Computed values

According to r2SCAN+rVV10, RbAg2YCl6 in #146 has a calculated least direct gap of 2.97 eV.
At the DFT (r2SCAN) level, LaP3O9 in #20 shows an elastic constant (C44) of 11.0 GPa, an elastic constant (C55) of 17.1 GPa and an elastic constant (C66) of 24.8 GPa.